DFT results

Ru(0001) (clean surface), reaction Rh(acac)3 → Rh(acac)2* + acac* (Rh(acac)3 = tris(acetylacetonato)rhodium), 1.57 nm² cell, gas at 10 Pa | transition-state theory on r²SCAN+rVV10 (remark: this method missed its lab check on sticking probabilities; crowded by its periodic images; from a constrained structure, not a true saddle; the adsorbed molecule has a nearly broken bond; the product can fall back, so it assumes a further step that takes 1 s; with estimated vibrations) | log10 of the net turnover frequency in s⁻¹ at 150 °C, neglecting competing reactions 0.0 | log10 of the net turnover frequency in s⁻¹ at 250 °C, neglecting competing reactions 0.4 | log10 of the net turnover frequency in s⁻¹ at 350 °C, neglecting competing reactions 0.5 | log10 of the net turnover frequency in s⁻¹ at 450 °C, neglecting competing reactions 0.5
amorphous HfO2 with 6.7 OH per nm², reaction O-H* + Hf(NMe2)4 → O-Hf(NMe2)3* + HNMe2 (Hf(NMe2)4 = tetrakis(dimethylamido)hafnium) at a full inhibitor layer of isopropanol (bound by iPrOH + OH* → C3H7O* + H2O; 5.0 per nm²), less one molecule per cell,, 1.19 nm² cell, gas at 10 Pa | transition-state theory on HSE06-D3(BJ)//r²SCAN+rVV10 (remark: not checked against measurements; one patch of a glass that a learned potential made; with estimated vibrations) | log10 of the net turnover frequency in s⁻¹ at 150 °C, neglecting competing reactions -28.6 | log10 of the net turnover frequency in s⁻¹ at 250 °C, neglecting competing reactions -24.2 | log10 of the net turnover frequency in s⁻¹ at 350 °C, neglecting competing reactions -21.2